Simulation summary

| Crystal | Space group | Theory | Shear elastic modulus [GPa] | Elastic modulus [GPa] | Poisson's ratio ν | Crystal density [g/cm^3] | Inverse volume compressibility [GPa] | Universal elastic anisotropy index |
|---|---|---|---|---|---|---|---|---|
| LuNiGa4 | #63 | DFT (r2SCAN) | 52.9 | 135 | 0.28 | 8.71 | 103 | 0.41 |
| FeCo3Ni8 | #162 | DFT (r2SCAN) | 96.9 | 253 | 0.31 | 9.12 | 218 | 0.28 |